Computed values

| compound | symmetry | case | functional | remark | E<sub>surf</sub> [J/m^2] |
|---|---|---|---|---|---|
| (101)-oriented CaLa<sub>2</sub>Cu<sub>2</sub>O<sub>6</sub> surface | I4/mmm | 11.1 Å film | r2SCAN | - | 1.06 |
| (100)-oriented HfTaN surface | P4/nmm | 4.9 Å film | HSE06 | doubtful: it includes the strain energy of another functional's geometry | 2.66 |
| (110)-oriented Fe<sub>2</sub>Co<sub>3</sub>Pt<sub>5</sub> surface | P4/mmm | 5.7 Å film | HSE06 | doubtful: it includes the strain energy of another functional's geometry | 1.92 |
| (0001)-oriented V<sub>4</sub>Mo<sub>3</sub> surface | R-3m | 12.4 Å film | LDA | doubtful: it includes the strain energy of another functional's geometry | 3.46 |
| Zr2Ta3Si4 | P21/c | (010) surface, 3.4 Å film | vdW-DF3-opt1 | doubtful: it includes the strain energy of another functional's geometry | 2.69 |
| (101)-oriented Sc<sub>3</sub>Ru<sub>2</sub>Al surface | P4/mmm | 12.3 Å film | HISS | doubtful: it includes the strain energy of another functional's geometry | 2.19 |
| (10-11)-oriented hexagonal gadox surface | - | 11.8 Å film | HSE06 | doubtful: it includes the strain energy of another functional's geometry | 1.69 |
| (010)-oriented Sn<sub>6</sub>S<sub>2</sub>SeTe<sub>3</sub> surface | C2/m | 6.4 Å film | HSE06 | doubtful: it includes the strain energy of another functional's geometry | 0.44 |
| CsLuTe2 | R-3m | (11-20) surface, 6.6 Å film | PET-OMAD-S (machine-learned potential) | - | 0.36 |
| Ca3Ni4In4 | I-43m | (001) surface, 3.8 Å film | r2SCAN | - | 1.15 |
| (010)-oriented MgHgZnTe<sub>3</sub> surface | Cm | 4.5 Å film | SevenNet-0 (machine-learned potential) | - | 0.15 |
| (101)-oriented WNi<sub>4</sub> surface | I4/m | 6.0 Å film | r2SCAN | - | 3.17 |
| (0001)-oriented Co<sub>2</sub>GaGe<sub>2</sub> surface | P-3m1 | 14.1 Å film | r2SCAN | - | 1.17 |
| (10-10)-oriented Sc<sub>3</sub>Ru<sub>2</sub>NiSn<sub>3</sub> surface | P-62m | 6.4 Å film | HSE06 | doubtful: it includes the strain energy of another functional's geometry | 1.69 |
| (101)-oriented Ti<sub>4</sub>VGa<sub>3</sub> surface | I4/mcm | 11.0 Å film | PET-OMat-S (machine-learned potential) | - | 1.80 |
| (010)-oriented CaBiO<sub>3</sub> surface | P2<sub>1</sub>/c | 12.0 Å film | MACE-MPA-0 (machine-learned potential) | - | 0.59 |